Formula	Symmetry	Functional	ΔHf [eV atom⁻¹]
Li2ZnGeS4	I-4	r2SCAN	-1.04